Calculated properties

| compound | space group | method | remark | energy of mixing from Sc3Zn4Si2 and Sc3Zn4Sn2 in the P-62m structure [meV/atom] |
|---|---|---|---|---|
| SnZn₄Sc₃Si | No. 174 | MS2 | doubtful: it includes the strain energy of another functional's geometry | 5.188 |